formula	symmetry	lab value	theory	static dielectric constant
B2 sodium chloride	-	NaCl (NaCl type, Fm-3m): static permittivity 5.77	r2SCAN+rVV10	12.4
Cs3Na3Lu2F12	Ia-3d	-	r2SCAN	5.3
cubic NaMgBO<sub>3</sub>	P2<sub>1</sub>3	-	r2SCAN	5.8
alpha-sodium disulfide	-	-	r2SCAN	6.5
Cs2PdI6	I4/mmm	-	r2SCAN+rVV10	44.8
LiZnAs	P4/nmm	LiZnAs (zincblende, F-43m): static permittivity 10	r2SCAN	24.7
tetragonal TlBaLaF<sub>6</sub>	I4mm	-	PBEsol	11.2
Li4Sr3Ge2N6	C2/m	-	r2SCAN	20.8
orthorhombic KBi(IO<sub>3</sub>)<sub>4</sub>	Pnc2	-	r2SCAN+rVV10	16.0
monoclinic SbS<sub>2</sub>	C2/m	-	r2SCAN+rVV10	127.4
monoclinic zirconium nitride iodide	C2/c	-	r2SCAN+rVV10	14.8
monoclinic mercury(II) molybdate	C2/c	-	r2SCAN+rVV10	12.1